DFT results

With PBE+D3(BJ), we obtain for Pt2Se6Ti in P-3m1, no. 164 ((0001) biaxial strain, ε = -1.2%) a strain normal to the (0001) plane of 1.355 %.